crystal	space group	system	functional	remark	result
CaP₂O₆ (calcium metaphosphate)	C2/c	(110) face	band alignment in G0W0 (on r²SCAN's bands)	-	IP (G0W0, most stable surface) 9.39 eV; one-shot GW electron affinity at the most stable facet -0.08 eV
BaSrO2	R-3m	(10-14) surface	band alignment in G0W0 (on r²SCAN's bands)	-	IP (G0W0, most stable surface) 4.85 eV; EA (G0W0) 0.24 eV
CaHfO₄Rb₂(10-1) surface	P2/c	-	band alignment in G0W0 (on r²SCAN's bands)	-	IP (G0W0, most stable surface) 5.28 eV; EA (G0W0) -0.89 eV
Ba₉K₄Na₁₄O₁₈(100) surface	P4mm	-	band alignment in G0W0 (on r²SCAN's bands)	a learned potential puts a cut that couldn't be used 0.38 J/m² lower	IP (G0W0, most stable surface) 4.12 eV; EA (G0W0) 0.22 eV
K2Hf(PO4)2	P-3	(0001) surface	band alignment in G0W0 (on r²SCAN's bands)	-	IP (G0W0, most stable surface) 7.84 eV; one-shot GW electron affinity at the most stable facet -0.41 eV
Ba₂K₃O₆Ta(131) surface	C2/m	-	band alignment in G0W0 (on r²SCAN's bands)	-	IP (G0W0, most stable surface) 4.68 eV; EA (G0W0) -0.37 eV
Mg₄O₉Sb₂(0001) surface	P-3c1	-	G0W0@r²SCAN, with the vacuum from r²SCAN	-	IP (G0W0, most stable surface) 7.49 eV; one-shot GW electron affinity at the most stable facet 1.66 eV
SrTeO₄ (strontium tellurate)	Pbcn	(010) face	band alignment in G0W0 (on r²SCAN's bands)	about 1.4 eV more on a face of like energy	IP (G0W0, most stable surface) 7.53 eV; one-shot GW electron affinity at the most stable facet 2.09 eV
Rb4NaLi3O4	Cm	(010) surface	band alignment in G0W0 (on r²SCAN's bands)	-	IP (G0W0, most stable surface) 2.97 eV; EA (G0W0) -1.59 eV
Al₂F₉In₃(10-10) surface	P6₃/m	-	band alignment in G0W0 (on r²SCAN's bands)	-	IP (G0W0, most stable surface) 8.37 eV; one-shot GW electron affinity at the most stable facet 1.32 eV
Al₃O₆Sc(010) surface	Pna2₁	-	G0W0@r²SCAN, with the vacuum from r²SCAN	a learned potential puts a cut that couldn't be used 0.37 J/m² lower	IP (G0W0, most stable surface) 10.42 eV; one-shot GW electron affinity at the most stable facet 1.95 eV
LuO₄Rb₂Sc(100) surface	Pmma	-	band alignment in G0W0 (on r²SCAN's bands)	-	IP (G0W0, most stable surface) 2.61 eV; EA (G0W0) -3.36 eV
Ba₁₂O₂₀Sr(31-42) surface	R-3	-	G0W0@r²SCAN, with the vacuum from r²SCAN	-	IP (G0W0, most stable surface) 5.08 eV; EA (G0W0) -0.76 eV
Na2(BH4)Cl	P4/nbm	(001) surface	band alignment in G0W0 (on r²SCAN's bands)	-	IP (G0W0, most stable surface) 9.19 eV; one-shot GW electron affinity at the most stable facet -0.22 eV
NaSi2(AsO4)3	R-3	(10-14) surface	band alignment in G0W0 (on r²SCAN's bands)	-	IP (G0W0, most stable surface) 10.04 eV; EA (G0W0) 2.96 eV
BaHfO₄Rb₂(10-1) surface	P2/c	-	band alignment in G0W0 (on r²SCAN's bands)	-	IP (G0W0, most stable surface) 4.82 eV; EA (G0W0) -0.32 eV